| Crystal | Space group | Case | Functional | Result |
|---|---|---|---|---|
| TaCuGe | P63/mmc | on the lattice of ZrCuGe | r2SCAN | density of states within about 0.2 eV of the Fermi level 0.372 states/eV per atom; Drude plasma energy (mean over directions) 2.954 eV; Drude plasma energy (in the basal plane) 2.592 eV; Drude plasma energy (along c) 3.570 eV; resistivity times mean free path, ρλ (mean over directions) 23.92 10⁻¹⁶ Ω m²; resistivity times mean free path, ρλ (in the basal plane) 29.42 10⁻¹⁶ Ω m² |
| Mg2Sc6C | Fm-3m | constrained to the Mg2Sc6O lattice | MS1 | density of states within about 0.2 eV of the Fermi level 0.964 states/eV per atom |
| RhNi2Al3 | P4/mmm | - | LDA | density of states within about 0.2 eV of the Fermi level 0.368 states/eV per atom |
| WC-type HfS | P-6m2 | - | optB88-vdW | density of states within about 0.2 eV of the Fermi level 0.063 states/eV per atom |
| GeTe2 | P-3m1 | - | TPSS | density of states within about 0.2 eV of the Fermi level 0.594 states/eV per atom; mean Fermi velocity 10.37 10⁵ m/s |
| NiGe2 | Pnnm | - | r2SCAN+rVV10 | density of states within about 0.2 eV of the Fermi level 0.349 states/eV per atom |
| CaRu2Al3 | P4/mmm | - | LDA | density of states within about 0.2 eV of the Fermi level 0.593 states/eV per atom |
| Sc3N2 | P-3m1 | under biaxial strain of +1% in the (0001) plane | r2SCAN | density of states within about 0.2 eV of the Fermi level 0.325 states/eV per atom; energy relative to the unstrained cell 3.196 meV/atom; mean in-plane stress, positive in tension 3.548 GPa |